Simulation summary

[r2SCAN with a full core hole] InGaZnO4 (amorphous), O atom (neighbours Ga at 1.92 Å (which has 5 O), Zn at 1.98 Å (5 O), Zn at 2.02 Å (4 O), In at 2.24 Å (6 O)), quench 7, defect-free, rearranged to lower energy, 1 eV broadening, energies calibrated to expt. ZnO peak (remark: not checked against measurements; a learned potential made the glass): X-ray absorption cross-section σ at O K-edge peak 1 of 3 = 1.25 Mb, peak absorption cross section at the oxygen K edge (2nd peak out of 3) = 0.57 Mb, O K-edge NEXAFS cross section at the 3rd of 3 maxima = 0.76 Mb
[r2SCAN with half a core hole] amorphous In-Zn oxide (In:Zn = 1:3), O atom (neighbours Zn at 1.93 Å (which has 4 O), Zn at 1.96 Å (4 O), Zn at 2.00 Å (4 O), In at 2.26 Å (6 O)), defect-free, quenched sample 3, 1 eV broadening, energy scale calibrated to ZnO's measured peak (remark: not checked against measurements; a learned potential made the glass): X-ray absorption cross-section σ at O K-edge peak 1 of 3 = 1.14 Mb, peak absorption cross section at the oxygen K edge (2nd peak out of 3) = 0.97 Mb, O K-edge NEXAFS cross section at the 3rd of 3 maxima = 0.80 Mb
[r2SCAN with a full core hole] amorphous indium gallium zinc oxide with an atomic ratio of In:Ga:Zn = 4:2:3, O atom (of a hydroxyl; neighbours Zn at 2.02 Å (which has 4 O), In at 2.21 Å (6 O), Zn at 2.26 Å (5 O); H at 0.970 Å; 0.97 Å from the defect) at interstitial H (charge +1; as a hydroxyl; nearest metals Zn at 2.5 Å, Zn at 2.7 Å, Zn at 2.8 Å, In at 2.9 Å and Ga at 3.6 Å), broadened by 1 eV, energy scale aligned to the experimental peak of ZnO (remark: not checked against measurements; a learned potential made the glass): X-ray absorption cross-section σ at O K-edge peak 1 of 2 = 1.38 Mb, peak absorption cross section at the oxygen K edge (2nd peak out of 2) = 0.54 Mb
[LAK with a full core hole on r2SCAN geometries] amorphous indium gallium zinc oxide with an atomic ratio of In:Ga:Zn = 5:1:6, mean spectrum of 8 random O atoms, defect-free quenched configuration #1, spectral broadening 1 eV, measured ZnO peak used as the energy calibration standard (remark: not checked against measurements; a learned potential made the glass): X-ray absorption cross-section σ at O K-edge peak 1 of 2 = 0.96 Mb, peak absorption cross section at the oxygen K edge (2nd peak out of 2) = 0.80 Mb
[r2SCAN with a full core hole] amorphous indium gallium zinc oxide with an atomic ratio of In:Ga:Zn = 1:3:2, O atom (neighbours Ga at 1.87 Å (which has 4 O), In at 2.08 Å (5 O), In at 2.48 Å (6 O)), defect-free quenched configuration #1, spectral broadening 1 eV, measured ZnO peak used as the energy calibration standard (remark: not checked against measurements; a learned potential made the glass): X-ray absorption cross-section σ at O K-edge peak 1 of 2 = 1.05 Mb, peak absorption cross section at the oxygen K edge (2nd peak out of 2) = 0.65 Mb
[r2SCAN with half a core hole] amorphous In-Zn mixed oxide with a molar In-to-Zn ratio of 1:1, O atom (neighbours Zn at 1.92 Å (which has 4 O), Zn at 1.95 Å (5 O), Zn at 1.98 Å (4 O), In at 2.09 Å (5 O)), defect-free quenched configuration #3, spectral broadening 1 eV, measured ZnO peak used as the energy calibration standard (remark: not checked against measurements; a learned potential made the glass): σ_peak of the O K-edge absorption (single peak) = 1.28 Mb
[r2SCAN with a full core hole] amorphous In-Ga mixed oxide with a molar In-to-Ga ratio of 1:1, O atom (neighbours Ga at 1.89 Å (which has 4 O), Ga at 1.91 Å (4 O), In at 2.40 Å (5 O)), quench 1, defect-free, rearranged to lower energy, 1 eV broadening, energies calibrated to expt. ZnO peak (remark: not checked against measurements; a learned potential made the glass): X-ray absorption cross-section σ at O K-edge peak 1 of 3 = 1.04 Mb, peak absorption cross section at the oxygen K edge (2nd peak out of 3) = 0.81 Mb, O K-edge NEXAFS cross section at the 3rd of 3 maxima = 0.84 Mb
[r2SCAN with a full core hole] amorphous indium gallium zinc oxide with an atomic ratio of In:Ga:Zn = 10:1:1, O atom (neighbours Zn at 1.98 Å (which has 5 O), In at 2.13 Å (6 O), In at 2.15 Å (6 O), In at 2.22 Å (7 O)), defect-free quenched configuration #3, spectral broadening 1 eV, measured ZnO peak used as the energy calibration standard (remark: not checked against measurements; a learned potential made the glass): X-ray absorption cross-section σ at O K-edge peak 1 of 2 = 0.95 Mb, peak absorption cross section at the oxygen K edge (2nd peak out of 2) = 0.75 Mb
[LAK with a full core hole on r2SCAN geometries] amorphous In-Ga-Zn oxide (In:Ga:Zn = 3:1:1), O atom (neighbours In at 2.11 Å (which has 6 O), In at 2.13 Å (6 O), In at 2.14 Å (6 O), In at 2.40 Å (6 O)), defect-free, quenched sample 3, 1 eV broadening, energy scale calibrated to ZnO's measured peak (remark: not checked against measurements; a learned potential made the glass): X-ray absorption cross-section σ at O K-edge peak 1 of 2 = 0.96 Mb, peak absorption cross section at the oxygen K edge (2nd peak out of 2) = 0.91 Mb
[r2SCAN with half a core hole] amorphous indium gallium zinc oxide with an atomic ratio of In:Ga:Zn = 5:1:3, O atom (neighbours In at 2.03 Å (which has 6 O), In at 2.08 Å (6 O), Zn at 2.11 Å (5 O), In at 2.27 Å (6 O)), defect-free quenched configuration #2, spectral broadening 1 eV, measured ZnO peak used as the energy calibration standard (remark: not checked against measurements; a learned potential made the glass): X-ray absorption cross-section σ at O K-edge peak 1 of 3 = 1.13 Mb, peak absorption cross section at the oxygen K edge (2nd peak out of 3) = 0.80 Mb, O K-edge NEXAFS cross section at the 3rd of 3 maxima = 0.81 Mb
[LAK with a full core hole on r2SCAN geometries] amorphous indium gallium zinc oxide with an atomic ratio of In:Ga:Zn = 1:1:4, O atom (neighbours Zn at 1.87 Å (which has 4 O), Zn at 1.89 Å (4 O), Zn at 1.89 Å (5 O); 1.98 Å from the defect) at an O vacancy (charge +2; the missing O was bonded to 1 Ga and 3 Zn; nearest metals Zn at 1.8 Å, Zn at 2.3 Å, Zn at 2.3 Å, Ga at 2.3 Å and Ga at 3.2 Å), broadened by 1 eV, energy scale aligned to the experimental peak of ZnO (remark: not checked against measurements; a learned potential made the glass; includes a lasting rearrangement of the glass): X-ray absorption cross-section σ at O K-edge peak 1 of 3 = 0.92 Mb, peak absorption cross section at the oxygen K edge (2nd peak out of 3) = 0.45 Mb, O K-edge NEXAFS cross section at the 3rd of 3 maxima = 0.35 Mb
[LAK with a full core hole on r2SCAN geometries] amorphous indium gallium zinc oxide with an atomic ratio of In:Ga:Zn = 4:1:1, mean spectrum of 8 random O atoms, defect-free quenched configuration #3, spectral broadening 1 eV, measured ZnO peak used as the energy calibration standard (remark: not checked against measurements; a learned potential made the glass): X-ray absorption cross-section σ at O K-edge peak 1 of 2 = 0.97 Mb, peak absorption cross section at the oxygen K edge (2nd peak out of 2) = 0.69 Mb
[r2SCAN with a full core hole] amorphous indium gallium zinc oxide with an atomic ratio of In:Ga:Zn = 1:3:6, O atom (neighbours Zn at 2.01 Å (which has 4 O), Zn at 2.08 Å (5 O), Zn at 2.11 Å (4 O), In at 2.23 Å (6 O)), defect-free quenched configuration #2, spectral broadening 1 eV, measured ZnO peak used as the energy calibration standard (remark: not checked against measurements; a learned potential made the glass): X-ray absorption cross-section σ at O K-edge peak 1 of 2 = 1.10 Mb, peak absorption cross section at the oxygen K edge (2nd peak out of 2) = 0.77 Mb
[r2SCAN with a full core hole] amorphous indium gallium zinc oxide with an atomic ratio of In:Ga:Zn = 2:2:1, O atom (neighbours Ga at 1.89 Å (which has 4 O), In at 2.12 Å (6 O), In at 2.31 Å (5 O)), defect-free quenched configuration #1, spectral broadening 1 eV, measured ZnO peak used as the energy calibration standard (remark: not checked against measurements; a learned potential made the glass): X-ray absorption cross-section σ at O K-edge peak 1 of 2 = 1.36 Mb, peak absorption cross section at the oxygen K edge (2nd peak out of 2) = 0.88 Mb
[LAK with a full core hole on r2SCAN geometries] amorphous In-Ga mixed oxide with a molar In-to-Ga ratio of 3:1, O atom (neighbours Ga at 1.81 Å (which has 4 O), In at 2.12 Å (5 O), In at 2.16 Å (5 O); 3.39 Å from the defect) at an O vacancy (charge 0; the missing O was bonded to 4 In; nearest metals In at 1.9 Å, In at 2.1 Å, In at 2.3 Å, In at 3.0 Å and Ga at 3.2 Å), broadened by 1 eV, energy scale aligned to the experimental peak of ZnO (remark: not checked against measurements; a learned potential made the glass; it may ionize in a larger cell): X-ray absorption cross-section σ at O K-edge peak 1 of 2 = 1.03 Mb, peak absorption cross section at the oxygen K edge (2nd peak out of 2) = 0.73 Mb
[r2SCAN with half a core hole] Ga2O3 (amorphous), O atom (neighbours Ga at 1.82 Å (which has 5 O), Ga at 1.91 Å (5 O), Ga at 2.20 Å (6 O)), quench 4, defect-free, rearranged to lower energy, 1 eV broadening, energies calibrated to expt. ZnO peak (remark: not checked against measurements; a learned potential made the glass): X-ray absorption cross-section σ at O K-edge peak 1 of 2 = 1.31 Mb, peak absorption cross section at the oxygen K edge (2nd peak out of 2) = 0.78 Mb
[r2SCAN with a full core hole] amorphous indium gallium zinc oxide with an atomic ratio of In:Ga:Zn = 3:1:2, O atom (of a hydroxyl; neighbours Zn at 1.99 Å (which has 5 O), In at 2.21 Å (6 O), In at 2.45 Å (6 O); H at 0.967 Å; 0.97 Å from the defect) at interstitial H (charge +1; as a hydroxyl; nearest metals Zn at 2.5 Å, Ga at 2.5 Å, In at 2.6 Å, In at 2.8 Å and In at 2.9 Å), broadened by 1 eV, energy scale aligned to the experimental peak of ZnO (remark: not checked against measurements; a learned potential made the glass): X-ray absorption cross-section σ at O K-edge peak 1 of 3 = 1.61 Mb, peak absorption cross section at the oxygen K edge (2nd peak out of 3) = 0.82 Mb, O K-edge NEXAFS cross section at the 3rd of 3 maxima = 0.47 Mb